We ran HSE06 on monoclinic Cr3Te4 and found that its calculated band gap is 0.00 eV.
We ran GW (G0W0 from PBE) on rock-salt AlN and found that its calculated band gap is 6.09 eV. Experimentally, AlN (P63mc) has a band gap of 6.28 eV.
We ran PBEsol on TiWAlC in P-6m2 (at 8 GPa) and found that its calculated band gap is 0.00 eV.
When monoclinic GeSi5N8 in #6 is calculated with r2SCAN0, the calculated band gap is 6.74 eV.
We ran HSE06+D3(BJ)-ATM on cubic K2AgLuCl6 in #225 and found that its calculated band gap is 4.95 eV.
When monoclinic Ca4CSI2 in #12 is calculated with HSE06@PBE, the calculated band gap is 1.76 eV.
We ran HSE06@PBE on orthorhombic In2B4N3P3 in #38 and found that its calculated band gap is 1.26 eV.
When a sheet of WS2 (under an in-plane biaxial strain of +3%) is calculated with LAK, the calculated band gap is 0.00 eV.